We ran DFT (PBE) on Si2GeC (P-4m2) (remark: doubtful: the cell and its end members may not have kept one structure) and found that its mixing energy relative to SiGe and SiC in the F-43m structure is 428.4 meV atom⁻¹.
When Si4GeC3 (P-43m) is calculated with WC (remark: doubtful: it includes the strain energy of another functional's geometry), the mixing energy relative to SiGe and SiC in the F-43m structure is 383.7 meV atom⁻¹.